Simulation summary

* undercoordinated Si atom with three C neighbours near the interface of 4H-SiC/SiO2 on the polar faces of the 4H-SiC, 0.8 Å into the 4H-SiC from interface 1, the Si face, (0001), of 4H-SiC against SiO2, total charge 0, reaction: Si-Cl + H2O → Si-OH + HCl: r2SCAN+rVV10 + transition-state theory with a kT/h prefactor (remark: one path at one site in one model; an end point may not be fully relaxed; not checked against measurements) decadic logarithm of the forward rate constant in 1/s, corrected for zero-point energy, at 125 °C -5.9, decadic logarithm of the forward rate constant in 1/s, corrected for zero-point energy, at 400 °C 2.0
* amorphous Si3N4 with 4.3×10¹⁴ cm⁻² NH2 and 4.3×10¹⁴ cm⁻² NH, reaction [C2H3O2]* + MoOF4 → F* + [C2H3O2]MoOF3 at a full inhibitor layer of acetic acid (bound by AcOH + NH2* → C2H3O2* + NH3; 4.3 per nm²), less one molecule per cell,, 1.16 nm² supercell: HSE06-D3(BJ)//r2SCAN+rVV10 (remark: not checked against measurements; its edge-sharing tetrahedra may be unusually reactive; one patch of a glass that a learned potential made; the slab has a lower form) ΔE_r for forming the adsorbed products from the non-interacting reactants -1.09 eV, ΔE, separated reactants → separated products -0.26 eV
* Si-O bond breaking by H3PO4(aq) in SiO2 modeled as a Si(OSiH3)3-OH cluster, 3 additional explicit H₂O, etchant at 1 mol L⁻¹, associative reaction path: ωB97M-V/SMD//B3LYP-D4 (remark: this method missed its lab check) ΔE_el(separated reactants → product complex) -51.7 kJ/mol
* amorphous phase of In-Ga-Zn-O with 3:1:1 cation stoichiometry, O atom (bonded to 2 In and 1 Zn; 3.41 Å from the defect) at interstitial H (charge -1; as a hydroxyl; nearest metals In at 2.7 Å, In at 2.7 Å, In at 2.9 Å, In at 3.0 Å and Ga at 3.0 Å): DFT (r2SCAN) (remark: not checked against measurements; a learned potential made the glass; metals trap two of the electrons, and in HSE06 such forms are almost never as stable as charge +1; without the cell's charged background, about 0.2 eV higher per unit of positive charge; with the core hole its sign may differ) O 1s binding energy shift in the initial-state approximation, relative to the O mean in the pristine film -0.54 eV, initial-state oxygen 1s core-electron binding energy minus that of the same atom without the defect -0.41 eV
* the gas-phase dissociative electron attachment e⁻ + ZrCl(OH)3 → ZrCl(OH)2 + OH⁻: CCSD(T)//ωB97X-D3(BJ) (remark: not checked against measurements) thermodynamic threshold (T = 0 K) 3.65 eV
* B-Nb2O5 (C2/c), Mg on Nb's site: r2SCAN with HSE06 band edges (remark: the host's gap is unsure; the carriers probably lie mostly on the host's atoms) E(-/3-) - E_VBM 1.29 eV, E_CBM - E(-/3-) 2.77 eV
* amorphous phase of In-Ga-Zn-O with 5:1:6 cation stoichiometry, O atom (bonded to 1 In and 3 Zn; 3.08 Å from the defect) at an O vacancy holding one H (charge +1; as H on metal; the missing O was bonded to 1 In, 1 Ga and 2 Zn; nearest metals Ga at 1.8 Å, Zn at 2.0 Å, In at 2.1 Å, Zn at 2.7 Å and Zn at 3.0 Å): DFT (r2SCAN) (remark: such values missed their lab check; a learned potential made the glass) nuclear quadrupole coupling constant C_Q of ¹⁷O 4.02 MHz, quadrupolar asymmetry parameter η_Q 0.59
* Ge (Fd-3m, No. 227), ordered alloy with silicon at a site fraction x = 1/2 on the germanium sublattice, F-43m GeSi cell, zero net charge, (111)[11-2] shear deformation with all other strains free to relax: DFT (r2SCAN) volumetric strain at a shear strain of 21% -1.1 %, volumetric strain at a shear strain of 24.5% -1.6 %, volumetric strain at a shear strain of 28% -2.2 %, volumetric strain at a shear strain of 31.5% -2.9 %, volumetric strain at a shear strain of 35% -3.6 %, volumetric strain at a shear strain of 38.5% -4.4 %
* gaseous AlHF2⁻, doublet, anion of: difluorohydridoaluminium: ωB97X-D3(BJ) distance between the aluminum and hydrogen atoms 1.635 Å, center-to-ligand Al-F separation 1.716 Å, bond angle ∠(F–Al–F) 108 degrees, F–Al–H valence angle 109 degrees
* low-density a-InGaZnO4 (ρ = 4.75 g/cm³), O atom (bonded to 3 In; 3.63 Å from the defect) at an O vacancy (charge 0; the missing O was bonded to 3 In and 1 Ga; nearest metals In at 1.6 Å, In at 2.2 Å, In at 2.5 Å, Ga at 2.6 Å and Zn at 3.4 Å): LAK on r2SCAN geometries (remark: such values missed their lab check; a learned potential made the glass) nuclear quadrupole coupling constant C_Q of ¹⁷O 3.73 MHz
* short-circuited metal-insulator-metal stack of Mo(110), monoclinic P21/c HfO2(001) and Mo(110), 8 cation planes thick, clamped to the polar phase's lattice, twofold axis a along the polar phase's long axis, bcc Mo strained to fit the film, abrupt single-domain model, at the narrower of its two interfaces: r2SCAN+rVV10 (remark: not checked against measurements) number of contacts per unit area between film O and electrode Mo atoms 12.7 per nm², shortest contact distance between film O and electrode Mo atoms 2.09 Å, average O(film)–Mo(electrode) contact distance 2.22 Å, number of contacts per unit area between film Hf and electrode Mo atoms 25.5 per nm², shortest contact distance between film Hf and electrode Mo atoms 2.81 Å, average Hf(film)–Mo(electrode) contact distance 3.36 Å
* amorphous phase of In-Ga-Zn-O with 4:1:1 cation stoichiometry, O atom (neighbours Ga at 1.86 Å (which has 4 O), Zn at 2.01 Å (4 O), In at 2.14 Å (5 O), In at 2.28 Å (5 O); 2.78 Å from the defect) at an O vacancy holding one H (charge +1; as H on metal; the missing O was bonded to 3 In and 1 Ga; nearest metals In at 2.2 Å, In at 2.2 Å, In at 2.3 Å, Ga at 2.4 Å and In at 3.1 Å): LAK ΔSCF on r2SCAN geometries (remark: not checked against measurements; a learned potential made the glass; without the cell's charged background, about 0.2 eV higher per unit of positive charge) ΔE_B(O 1s) with respect to the pristine-film O average 0.39 eV
* O-deficient monoclinic Hf0.75Zr0.25O2 (P21/c) with 6.25% of O sites vacant and uncompensated, relaxed lattice parameters and positions (zero stress), one Hf24Zr8O60 SQS, no configurational averaging: r2SCAN+rVV10 ECN(Hf) 6.6, mean bond length at Hf sites 2.126 Å, ECN(Zr) 5.5, mean bond length at Zr sites 2.128 Å, ECN(O) 3.4, mean bond length at O sites 2.127 Å
* silicon (100) surface in the 2×1 reconstruction with one chlorine atom bonded to each dimer atom, Cl atom (bonded to Si of the surface; Cl-surface Si 2.08 Å) of reacted Cl2 (split into 2 × Cl (on Si)), θ = 0.85 nm⁻²: r2SCAN ΔSCF on r2SCAN+rVV10 geometries (remark: not checked against measurements; other products may be lower) Cl 2p3/2 XPS chemical shift referenced to the Cl-bonded Cl atom of gas-phase Cl2 -3.51 eV, initial-state term of ΔE_B(Cl 2p3/2) relative to Cl bonded to Cl in gaseous Cl2 -0.88 eV, core-hole relaxation part of ΔE_B(Cl 2p3/2) w.r.t. Cl bound to a neighbouring Cl in gas-phase Cl2 -2.63 eV
* amorphous SiO2 film surface with an areal OH density of 4.1/nm², reaction O-[C5H15N2Si]* + MoCl5 → O-MoCl4* + [C5H15N2Si]Cl at a full inhibitor layer of tris(dimethylamino)(methyl)silane (bound by SiMe(NMe2)3 + H* → SiC5H15N2* + C2H7N; 1.4 per nm²), 1.45 nm² surface unit cell, gas-phase pressure of 10 Pa: transition-state theory on r2SCAN+rVV10 (remark: not checked against measurements; one patch of a glass that a learned potential made; the adsorbed precursor is ionized, so this holds only at about one per cell; the slab has a lower form; with estimated vibrations) log10 of the frequency factor for reaction of the adsorbed molecule in s⁻¹ at 400 °C 12.2, log10(k/s⁻¹) from the adsorbed state at 400 °C -2.0
* O-precovered Ru(0001) (0.25 ML, hcp sites, 2×2), S atom (bonded to H and C, and to Ru of the surface; donating an H bond to O) of intact adsorbed BuSH, θ = 0.99 nm⁻²: RPBE ΔSCF on r2SCAN+rVV10 geometries (remark: its lab check passed, but had no case like this) Fermi-referenced S 2p3/2 XPS binding energy calibrated to a single measured peak 163.34 eV